Calculated properties

Mo<sub>8</sub>NbW (space group P-1) by GGA-PBEsol → N(E) within ~0.2 eV of E<sub>F</sub> 0.541 states/eV per atom, polycrystalline shear modulus in the Voigt-Reuss-Hill approximation 123.5 GPa, Hill Young's modulus E<sub>H</sub> 322.4 GPa, Poisson's ratio (Voigt–Reuss–Hill average) 0.305, isotropic aggregate V<sub>P</sub> 6.282 km s⁻¹, transverse wave speed c<sub>T</sub> in a polycrystalline solid 3.329 km s⁻¹
HfTiMoNi (space group F-43m) by GGA-PBEsol → N(E) within ~0.2 eV of E<sub>F</sub> 0.520 states/eV per atom, average Fermi velocity 3.435 10⁵ m/s, polycrystalline shear modulus in the Voigt-Reuss-Hill approximation 77.77 GPa, Hill Young's modulus E<sub>H</sub> 203.3 GPa, elastic stiffness constant C<sub>11</sub> 288.4 GPa, elastic stiffness constant C<sub>12</sub> 119.0 GPa
Ag<sub>2</sub>Pt<sub>5</sub> (space group I4/mmm) by HSE → N(E) within ~0.2 eV of E<sub>F</sub> 0.722 states/eV per atom
CrIr<sub>3</sub> (space group Pm-3m), (110) in-plane biaxial strain of +1.5%, no out-of-plane cell relaxation by LDA (VWN) → N(E) within ~0.2 eV of E<sub>F</sub> 0.781 states/eV per atom, average Fermi velocity 5.260 10⁵ m/s, spin polarization near E<sub>F</sub> 40.88 %, largest local magnetic moment (spin contribution) 1.589 μ_B
Ru<sub>3</sub>Al<sub>2</sub>Sn (space group P-3m1) by GGA-PBEsol → N(E) within ~0.2 eV of E<sub>F</sub> 0.644 states/eV per atom, polycrystalline shear modulus in the Voigt-Reuss-Hill approximation 106.3 GPa, Hill Young's modulus E<sub>H</sub> 273.8 GPa, elastic stiffness constant C<sub>11</sub> 361.9 GPa, elastic stiffness constant C<sub>12</sub> 147.8 GPa, elastic stiffness constant C<sub>13</sub> 137.3 GPa
Mn<sub>2</sub>OsSi (space group Pmmm), ε<sub>biax</sub> = -1.2% in the (100) plane by GGA-PBEsol (remark: doubtful) → N(E) within ~0.2 eV of E<sub>F</sub> 0.625 states/eV per atom, average Fermi velocity 2.384 10⁵ m/s, spin polarization near E<sub>F</sub> 76.48 %, largest local magnetic moment (spin contribution) 2.609 μ_B, E<sub>strain</sub> 4.411 meV atom⁻¹, half-trace of the in-plane stress tensor (compression negative) -4.656 GPa
ZrIrCoAl (space group F-43m), (001) in-plane biaxial strain of +2.4%, no out-of-plane cell relaxation by r²SCAN → N(E) within ~0.2 eV of E<sub>F</sub> 0.275 states/eV per atom, average Fermi velocity 4.749 10⁵ m/s, spin polarization near E<sub>F</sub> 99.35 %, largest local magnetic moment (spin contribution) 1.384 μ_B, E<sub>strain</sub> 21.50 meV atom⁻¹, half-trace of the in-plane stress tensor (compression negative) 8.937 GPa
YZrLi2 (space group Fm-3m), on the lattice of YZrZn2 by HSE → N(E) within ~0.2 eV of E<sub>F</sub> 0.975 states/eV per atom
LaMn<sub>2</sub>O<sub>6</sub> (space group P-31m) by PBEsol+SOC → N(E) within ~0.2 eV of E<sub>F</sub> 0.453 states/eV per atom, largest local magnetic moment (spin contribution) 2.343 μ_B, magnitude of the largest atomic orbital magnetic moment 0.024 μ_B
Ca2Rh2Hg (space group Immm), on the lattice of Ca2Rh2Zn by r²SCAN → N(E) within ~0.2 eV of E<sub>F</sub> 0.486 states/eV per atom
SiSn (space group R-3m), uniaxial strain ∥ [0001]: -0.5% by HSE → N(E) within ~0.2 eV of E<sub>F</sub> 0.104 states/eV per atom
NbSi<sub>4</sub>GeC<sub>4</sub> (space group Cm) by optB88-vdW → N(E) within ~0.2 eV of E<sub>F</sub> 0.282 states/eV per atom
Y2La2O (space group P4/mmm), on the lattice of Y2Sc2O by r²SCAN → N(E) within ~0.2 eV of E<sub>F</sub> 0.948 states/eV per atom, Drude ħω_p (rms average over x, y and z) 4.295 eV, free-carrier plasma energy in the ab plane 4.370 eV, c-axis unscreened plasma energy 4.143 eV, direction-averaged resistivity scaling figure of merit (ρ<sub>0λ</sub>) 12.48 10⁻¹⁶ Ω m², basal-plane ρλ 12.75 10⁻¹⁶ Ω m²
L12 TaIr<sub>3</sub> (space group Pm-3m) by r2SCAN+SOC → N(E) within ~0.2 eV of E<sub>F</sub> 0.329 states/eV per atom, average Fermi velocity 6.100 10⁵ m/s
CaZrP2 (space group R-3m) by r2SCAN+SOC → N(E) within ~0.2 eV of E<sub>F</sub> 0.113 states/eV per atom
TaTiW2 (space group Imm2) by TASK → N(E) within ~0.2 eV of E<sub>F</sub> 0.812 states/eV per atom, average Fermi velocity 4.557 10⁵ m/s
PdNiSn<sub>4</sub> (space group R-3m) by DFT-LDA → N(E) within ~0.2 eV of E<sub>F</sub> 0.405 states/eV per atom
HfNiCuIn (space group F-43m), ε<sub>biax</sub> = -3% in the (001) plane by r²SCAN → N(E) within ~0.2 eV of E<sub>F</sub> 0.400 states/eV per atom, average Fermi velocity 4.286 10⁵ m/s, E<sub>strain</sub> 13.16 meV atom⁻¹, half-trace of the in-plane stress tensor (compression negative) -4.764 GPa
Mg<sub>2</sub>ScSn (space group P4/mmm) by rSCAN → N(E) within ~0.2 eV of E<sub>F</sub> 0.350 states/eV per atom, average Fermi velocity 6.799 10⁵ m/s
Ca3Sn (space group Pm-3m) by HSE → N(E) within ~0.2 eV of E<sub>F</sub> 0.142 states/eV per atom
Sc<sub>3</sub>Zn<sub>2</sub>Ga (space group P-3m1), ε<sub>biax</sub> = +1.6% in the (0001) plane by HSE → N(E) within ~0.2 eV of E<sub>F</sub> 0.512 states/eV per atom, E<sub>strain</sub> 6.275 meV atom⁻¹, half-trace of the in-plane stress tensor (compression negative) 3.104 GPa
HfTaAl<sub>4</sub> (space group F-43m) by MS-B86bl → N(E) within ~0.2 eV of E<sub>F</sub> 0.456 states/eV per atom
V<sub>2</sub>PdN (space group R-3m) by TM → N(E) within ~0.2 eV of E<sub>F</sub> 0.830 states/eV per atom, average Fermi velocity 3.375 10⁵ m/s
Ba<sub>2</sub>PdGe (space group Amm2) by r²SCAN → N(E) within ~0.2 eV of E<sub>F</sub> 0.459 states/eV per atom, average Fermi velocity 3.361 10⁵ m/s, Drude ħω_p (rms average over x, y and z) 2.031 eV, direction-averaged resistivity scaling figure of merit (ρ<sub>0λ</sub>) 49.71 10⁻¹⁶ Ω m²